Calculated properties

formula & space group & functional & result \\
\hline
Ga₂N₅SbScY & No. 44 & DFT (PBEsol) & mean distance from Sb to its 4 nearest neighbours 2.270 Å \\
Ga₂In₂PSb₃ & No. 5 & DFT (PBE) & mean distance from Sb to its 4 nearest neighbours 2.772 Å \\
In3GaPSb2As & Pmm2 & DFT (PBEsol) & mean distance from Sb to its 4 nearest neighbours 2.742 Å \\
AlGa₂InSb₄ & No. 8 & DFT (PBE) & mean distance from Sb to its 4 nearest neighbours 2.740 Å \\
AlGa₂N₂Sb & No. 8 & DFT (PBE) & mean distance from Sb to its 4 nearest neighbours 2.817 Å \\
AlAs₂Ga₂In₂Sb₃ & No. 8 & DFT (PBE) & mean distance from Sb to its 4 nearest neighbours 2.741 Å; mean distance from As to its 4 nearest neighbours 2.610 Å \\
AsGa₃PSb & No. 8 & DFT (PBEsol) & mean distance from Sb to its 4 nearest neighbours 2.609 Å; mean distance from P to its 4 nearest neighbours 2.385 Å \\
Ni₂PS₂Sb & No. 4 & DFT (PBE) & mean distance from Sb to its 4 nearest neighbours 2.515 Å \\